Crystal & Symmetry & System & Method & Remark & Result \\
\hline
Ge (germanium) & #227 & under a constant hydrostatic pressure of 8 GPa, in tension along [100], other stresses relaxed, stress and strain counted from the hydrostatic state & PBEsol & not checked against measurements; in r2SCAN an instability sets in before the peak & ideal tensile strength σ$_{ideal}$ at the first Cauchy stress maximum 18.4 GPa; critical engineering strain ε$_{c}$ at peak tensile stress 21.4 % \\
HCOOH* + F* → HCOO* + HF* on Mo(111) & - & - & rev-vdW-DF2 & - & length of the breaking O-H bond in the transition state 1.21 Å; transition-state H–F distance for the bond being formed 1.17 Å; absolute value of the transition-state imaginary frequency, frozen slab 282 cm-1; net QTAIM charge on the adsorbate in the transition state -1.03 e; zero-point energy correction to the forward activation energy -0.06 eV \\
gas-phase reaction PH2(SMe) → PH2 + SMe & - & - & CCSD(T)//PBE0-D3(BJ) & not checked against measurements & BDE_298 261.5 kJ mol⁻¹ \\
pristine NiSi(010) in the Pnma setting with b as the smallest lattice parameter & - & N atom (bonded to 2 C, and to Si of the surface) of intact adsorbed pyridine, coverage 0.89 per nm² & RPBE ΔSCF on r2SCAN+rVV10 geometries & not checked against measurements; the thin slab distorts; the surface is metastable, as it has a lower form & core-level N 1s binding-energy shift (relative to N bonded to 2 C in gaseous pyridine, after adding the adsorbate-free surface's work function) -1.11 eV \\
amorphous oxide with a metal composition of In:Ga:Zn = 4:2:3 & - & O atom (bonded to 1 In, 2 Ga and 1 Zn; 3.18 Å from the defect) at an O vacancy holding two H (charge +2; as one H on metal and a hydroxyl; the missing O was bonded to 3 In; nearest metals In at 2.0 Å, In at 2.2 Å, In at 2.2 Å, Ga at 3.0 Å and Zn at 3.1 Å) & LAK on r2SCAN geometries & such values missed their lab check; a learned potential made the glass & ¹⁷O quadrupole coupling constant (C_Q) -1.60 MHz \\
freestanding (101)-oriented ZrO$_{2}$ thin film 8 cation layers thick, cut from the ferroelectric orthorhombic Pca2_1 phase & - & polar axis c, bare & r2SCAN+rVV10 & not checked against measurements; it may have no barrier to the lower form; only metastable & cation layer 1 effective coordination number (layers numbered from the +P face) 4.6; cation layer 2 effective coordination number (layers numbered from the +P face) 6.1; cation layer 3 effective coordination number (layers numbered from the +P face) 6.4; cation layer 4 effective coordination number (layers numbered from the +P face) 6.5; cation layer 5 effective coordination number (layers numbered from the +P face) 6.5; cation layer 6 effective coordination number (layers numbered from the +P face) 6.5 \\
amorphous oxide with a metal composition of In:Ga:Zn = 4:1:1 & - & In atom (with a share of the trapped electrons; neighbours O at 2.11, 2.23, 2.27 and 2.32 Å; nearest metal Zn at 2.53 Å; 2.53 Å from the defect) at interstitial H (charge -1; as a hydroxyl; nearest metals Zn at 2.3 Å, In at 2.5 Å, In at 2.6 Å, In at 2.6 Å and In at 2.8 Å) & LAK ΔSCF on r2SCAN geometries & not checked against measurements; a learned potential made the glass; it may ionize in a larger cell; metals trap two of the electrons, and in HSE06 such forms are almost never as stable as charge +1; without the cell's charged background, about 0.2 eV higher per unit of positive charge & In 3d XPS binding energy shift vs. the mean over In atoms in the defect-free film -0.58 eV \\
gas-phase reaction SiH3(OMe) → SiH2 + MeOH & - & - & transition-state theory on r2SCAN-D4//PBE0-D3(BJ) & not checked against measurements; the saddle lies below the separated products & lg(k∞/s⁻¹) at T = 200 °C -20.0; lg(k∞/s⁻¹) at T = 300 °C -14.1; lg(k∞/s⁻¹) at T = 400 °C -9.9 \\
t-ZrO$_{2}$:Mg (P42/nmc) with 9.38% Mg on the cation sublattice and 4.69% charge-compensating V_O on the O sublattice & - & stress-free, one quasi-random Zr29Mg3O61 cell & LDA & not checked against measurements & ε$_{∞}$ (mean) 5.34 \\
GaN (gallium nitride) & #186 & wurtzite structure, in shear on (10-10) along [0001], other stresses relaxed & r2SCAN & past the first instability in r2SCAN & true stress in shear at 35% strain 28.1 GPa; true stress in shear at 36.8% strain 28.3 GPa \\
reaction Rh(cod)Cp(g) + 1/9 (CH3)3CNH2(g) → Rh(s) + 5/6 cod(g) + 7/6 CpH(g) + 5/18 CH3CCH(g) + 1/9 HCN(g) & - & cod: 1,5-cyclooctadiene & rev-vdW-DF2 & this method missed its lab check, putting depositions too far uphill & reaction energy (electronic) 1.30 eV; Gibbs free energy of reaction at 200 °C and 1 bar partial pressure of each gas 0.04 eV; Gibbs free energy of reaction at 300 °C and 1 bar partial pressure of each gas -0.21 eV; Gibbs free energy of reaction at 400 °C and 1 bar partial pressure of each gas -0.45 eV \\
the gas-phase reaction BBr3(py) → BBr3 + pyridine & - & py: pyridine & CCSD(T)//PBE0-D3(BJ) & - & BDE_298 125.6 kJ mol⁻¹ \\
amorphous InGaZnO4 of low density (5.24 g/cm³) & - & 24 Zn atoms, defect-free, quenched sample 3 & r2SCAN & not checked against measurements; a learned potential made the glass & mean initial-state Zn 1s BE shift of the 21 atoms with 4 O nearest neighbors (vs. the overall Zn mean) -0.06 eV \\
wz-AlN:Mg,Ti with 8.33% Mg and 8.33% Ti as percentages of all cation sites & - & stress-free, one quasi-random Al40Mg4Ti4N48 cell, single domain & r2SCAN & not checked against measurements & C$_{11}$ 367 GPa; C$_{12}$ 139 GPa; C$_{13}$ 113 GPa; C$_{33}$ 312 GPa; C$_{44}$ 113 GPa \\
amorphous In-Ga-Zn oxide (In:Ga:Zn = 5:1:6) & - & O atom (neighbours Zn at 2.12 Å (which has 4 O), In at 2.13 Å (5 O), In at 2.16 Å (5 O), Zn at 2.17 Å (5 O); 2.27 Å from the defect) at an O vacancy (charge +2; the missing O was bonded to 1 In and 3 Zn; nearest metals Zn at 2.0 Å, In at 2.3 Å, Zn at 2.4 Å, Zn at 2.5 Å and In at 3.6 Å), 1 eV broadening, energy scale calibrated to ZnO's measured peak & r2SCAN with a full core hole & such values missed their lab check; a learned potential made the glass & 5th peak energy in O K-XANES (of 5 peaks) 546.7 eV \\
amorphous In-Zn oxide (In:Zn = 5:1) & - & O atom (bonded to 2 In and 2 Zn; 2.93 Å from the defect) at an O vacancy (charge 0; the missing O was bonded to 4 In; nearest metals In at 2.1 Å, In at 2.2 Å, In at 2.6 Å, In at 2.7 Å and Zn at 3.3 Å) & r2SCAN & such values missed their lab check; a learned potential made the glass; the structure isn't a minimum in HSE06 & ¹⁷O quadrupole coupling constant (C_Q) 1.79 MHz; electric field gradient asymmetry parameter 0.57 \\
interstitial H near the interface of HfO2/SiO2 on Si(001) & - & 0.2 Å into the Si from interface 1, the upper (001) face of Si against SiO2, bonded to 2 Si at charge +1, bonded to 1 Si at charge -1 & HSE06 & one site in one model & total spin moment in charge state -1 0.00 μB; distance from the H atom to its nearest bonded neighbor, Si, in the -1 charge state 1.552 Å; IAO atomic charge of H for the defect in charge state -1 -0.23 e \\
gas-phase reaction SiCl3(CH2CH2CH3) + cyclo[OSiH2OSiH2OSiH2] → SiCl2(CH2CH2CH3)(OSiH2OSiH2OSiH2Cl) & - & second reactant: a molecular model of a siloxane ring of three Si; surface modeled: silica & ωB97X-D3(BJ) & - & entropy of reaction at 298 K and 1 bar -153.9 J/(mol K); zero-point vibrational energy contribution to the heat of reaction 2.3 kJ mol⁻¹ \\
amorphous SiOCN network in which 11% of the atoms are hydrogen (simulation cell Si$_{40}$O$_{40}$N$_{18}$C$_{10}$H$_{14}$) & - & one He atom, at one cell's bottleneck, in a ring of 8 Si, 1 C, 2 N and 5 O atoms, centred 2.13 Å from the nearest atom of the undisturbed glass, closest contact He to H 2.19 Å & r2SCAN on r2SCAN+rVV10 geometries & not checked against measurements; the glass is a bond-switching model & bottleneck energy of the easiest permeation path through the glass, relative to the permeant in vacuum 0.09 eV; overall diffusion barrier along the optimal minimum-energy path (MEP) through the glass, referenced to the lowest-energy site 0.09 eV \\
Si dangling bond backed by three C near the nitrided SiO$_{2}$/4H-SiC interface on the polar faces & - & 0.7 Å into the 4H-SiC from interface 1, the Si face, (0001), of 4H-SiC against nitrided SiO2, total charge +1, reaction: Si-H + H in a bond of the channel → bare Si + H2 & r2SCAN + transition-state theory with a kT/h prefactor & one path at one site in one model; the bonds that change differ from those named; the same calculation in HSE06 missed its lab check & log10(k$_{forward}$ [s⁻¹]), ZPE included, at 125 °C 6.7; log10(k$_{forward}$ [s⁻¹]), ZPE included, at 400 °C 9.5; log10 of the ZPE-corrected reverse rate constant in s⁻¹ at 125 °C -0.9; log10 of the ZPE-corrected reverse rate constant in s⁻¹ at 400 °C 5.0 \\
heavily Hf-doped ZnO (P6₃mc) at a doping level of 8.8×10²⁰ cm⁻³ (2.08% of Zn replaced) & - & periodic array of neutral dopants, at the undoped r2SCAN lattice, no spin-orbit coupling & TASK on r2SCAN geometries & the same calculation in HSE06 missed its lab check & calculated change in E$_{g}$ with doping (host-like valence edge to host-like conduction edge) -0.095 eV \\
amorphous oxide with a metal composition of In:Ga:Zn = 1:1:4 & - & O atom (bonded to 1 In, 1 Ga and 1 Zn; to 1 In, 1 Ga and 2 Zn without the defect; 3.41 Å from the defect) at interstitial H (charge -1; as H on metal; nearest metals Zn at 1.7 Å, In at 1.9 Å, Zn at 2.5 Å, In at 2.9 Å and Zn at 3.2 Å) & LAK on r2SCAN geometries & such values missed their lab check; a learned potential made the glass; usually not the lowest form at this charge & ¹⁷O quadrupole coupling constant (C_Q) 3.87 MHz \\
RhAl (rhodium aluminide) & #221 & isolated [111] nanowire with a diameter of 1.33 nm, made, 54 atoms per repeat, as Al27Rh27 & r2SCAN & this method missed its lab check on elements' work functions & Φ 4.64 eV \\
α-cristobalite SiO$_{2}$(101) (4.9 single silanols per nm²) with adsorbed AsH$_{3}$ & - & coverage 0.61 per nm², intact & HSE06-D3//r2SCAN+rVV10 & the same calculation in r2SCAN+rVV10 missed its lab check & electronic adsorption energy ΔE$_{ads}$, exothermic negative -0.38 eV \\
InP:Si (F-43m, N_Si = 6.1×10²⁰ cm⁻³, 3.12% of P sites) & - & periodic array of neutral dopants, at the undoped r2SCAN+rVV10 lattice, no spin-orbit coupling & r2SCAN & not checked against measurements & dopant scattering strength for holes 0.23 eV from the band edge at scattering vector 0.53 Å⁻¹, as rms matrix element times cell volume 100 eV Å³ \\
a-TiO$_{2}$ slab with 4.1 surface OH per nm² & - & reaction Mo(MeCp)(CO)2(NO) → Mo(MeCp)(CO)(NO)* + CO (Mo(MeCp)(CO)2(NO) = dicarbonyl(methylcyclopentadienyl)(nitrosyl)molybdenum), 1.46 nm² cell & r2SCAN+rVV10 & not checked against measurements; one patch of a glass that a learned potential made & reaction energy before product desorption, relative to the separated reactants 0.22 eV; reaction energy to the fully separated products, referenced to the separated reactants 0.35 eV; annealed-surface reaction energy, separated reactants to separated products 0.21 eV; desorption energy of the gaseous by-product 0.13 eV \\
HfO$_{2}$ (Pca2₁) doped with Si at 6.25% of the cation sublattice & - & (001) film at -2% biaxial strain, one quasi-random Hf30Si2O64 cell, single domain, axis 1 the long one and 3 along the polarization as counted from fluorite & r2SCAN & not checked against measurements & 33 component of the piezoelectric stress tensor e -0.93 C/m²; 31 component of the piezoelectric stress tensor e -2.12 C/m²; 32 component of the piezoelectric stress tensor e -1.90 C/m²; 15 component of the piezoelectric stress tensor e -0.36 C/m²; 24 component of the piezoelectric stress tensor e 1.01 C/m² \\
GaF3(01-12) at its sixfold site & - & reaction Ga* + F* + Al(CH3)3(g) → Ga(CH3)* + AlF(CH3)2(g) at a top Ga atom (originally bonded to 6 F), 2.01 nm² cell & HSE06-D3(BJ)//r2SCAN+rVV10 & not checked against measurements; a state may be metastable & ΔE$_{rxn}$ for the ligand-uptake step -1.30 eV \\
Ta$_{2}$O$_{5}$ with an amorphous structure & - & reaction Ta-O + NH3 → Ta-NH2 + H-O of one molecule with one Ta-O bond, at one 1.92 Å bond picked for a low product, with the attacked Ta bonded to 5 O, and the leaving O to 2 Ta at an angle of 153° to the bond & r2SCAN on r2SCAN+rVV10 geometries & the same calculation in r2SCAN+rVV10 missed its lab check on reaction energies; a learned potential made the glass; other bonds change too; the search is unsure in glasses with a metal; the attacked bond doesn't fully break & product-state energy with the free molecule plus empty glass as the zero of energy (negative = more stable) -0.34 eV \\
Al$_{2}$O$_{3}$-on-GaN heterostructure with (0001) substrate orientation & - & O atom (bonded to 3 Al at 1.73 to 1.84 Å; 1.4 Å from the defect's centre; 3.6 Å into the amorphous Al2O3 from the interface at the Ga face (0001) of GaN) at an O vacancy (charge +2; 2.7 Å into the amorphous Al2O3 from the interface at the Ga face (0001) of GaN) in a stack & PBEsol ΔSCF on HSE06 geometries & atoms' shifts narrowly missed their lab check; one small model of the interface; the glass has partly ordered; includes a wider rearrangement of the stack; atoms move off their sites & ΔBE(O 1s) vs. the interior mean of defect-free amorphous Al$_{2}$O$_{3}$ 0.71 eV; initial-state O 1s CLS vs. the mean line of the defect-free a-Al$_{2}$O$_{3}$ interior 0.73 eV; ΔBE(O 1s), final-state component, w.r.t. avg. BE inside defect-free a-Al$_{2}$O$_{3}$ -0.02 eV \\
unimolecular decomposition of CClBr(g) to CCl(g) and Br(g) & - & - & B2GP-PLYP-D3(BJ)//ωB97X-D3(BJ) & not checked against measurements & bond cleavage energy at 0 K 2.54 eV \\
a free-standing (100) film of 7 cation layers cut from polar orthorhombic (Pca21) HfO2 & - & polar axis c, bare & one-shot HSE06 on r2SCAN+rVV10 orbitals and geometries & not checked against measurements; the k-mesh can miss a band edge & EA (bulk band edge, mean of both faces) 2.56 eV \\